MS1 gives In8PoS7Se4 [Cm] (close pair) (remark: doubtful: it includes the strain energy of another functional's geometry) a pair interaction energy (negative = attractive) of 0.297 eV.
HSE06 hybrid DFT gives a (001)-oriented surface of Cu₈Sn intermetallic [I4/mmm, no. 139] (7.4 Å thick film) a calculated bandgap of 0.00 eV.
SevenNet-0 (machine-learned potential) predicts that Pb incorporated on the Mg sublattice (Pb_Mg) in Mg₂YPd₅ intermetallic [I4/mmm, no. 139] (site fraction 1/8) has a substitution energy E_sub of 1.27 eV.
DFT (PBEsol) gives C incorporated on the N sublattice (C_N) (site 5 of 7) in hafnium titanium nitride Hf₄Ti₃N₇ [R3m, no. 160] (4.76% C-doped) a D(E) averaged from about 0.4 eV below to about 0.4 eV above E_F of 0.343 states/eV per atom.
HSE12s+SOC gives SnGeTe [P2₁/m, no. 11] (remark: doubtful: it includes the strain energy of another functional's geometry) a mixing enthalpy with respect to Cmcm Sn₂Te and Cmcm Ge₂Te of 78.76 meV/atom.
DFT-LDA gives I incorporated on the S sublattice (I_S) (3-fold site) in lanthanum copper sulfide LaCuS₂ [P2₁/c, no. 14] (site fraction 1/16) (remark: doubtful: it includes the strain energy of another functional's geometry) a substitution energy E_sub of 1.61 eV.
r2SCAN meta-GGA gives the (101) surface of Co8Sn [I4/mmm] (9.7 Å film) a vacuum work function of 4.15 eV.
HSE06 hybrid DFT gives a neutral Sn vacancy defect (Vac_Sn) (site 2 of 3) in cadmium tin telluride CdSn₅Te₆ [C2/m, no. 12] (supercell size: 36 atoms) a calculated occupied-unoccupied gap of 0.000 eV.
DFT (PBEsol) predicts that Sr4Ni2Pt6Si7Ge [I-42m] has an E_form of -0.85 eV atom⁻¹.
DFT (PBEsol) predicts that Au incorporated on the Ir sublattice (Au_Ir) in Mg₄IrZn intermetallic [I4/m, no. 87] (site fraction 1/10) has a D(E) averaged from about 0.4 eV below to about 0.4 eV above E_F of 0.419 states/eV per atom.
PET-OMat-S (machine-learned potential) gives Co6PdPt3Ni6 [Fmm2] an E_form of -0.04 eV atom⁻¹.
DFT (PBEsol) gives a (100) film of Ta4N5 (about 14 Å thick) an a-axis lattice constant of 4.259 angstrom, a unit-cell parameter b of 6.821 angstrom, a mean nearest-neighbour (NN) spacing of 2.056 angstrom and a height difference Δz between the highest and lowest atoms of 13.13 angstrom.